Task: estimate the PET-OMAD-S+D3(BJ) (machine-learned potential) result for B3 ZnO ((001) in-plane biaxial strain of +1%).
Answer: ΔE vs. the undeformed cell 0.706 meV/atom and average in-plane stress (σxx + σyy)/2 (tensile > 0) 0.931 GPa